Simulation summary

Q: What does r2SCAN+rVV10 give for La₂VTe₄ [Pnma, no. 62]?
A: The largest atomic moment is 2.61 μB, the magnetisation is 0.00 T and the lead of parallel spins over the best other order is -23 meV per magnetic atom.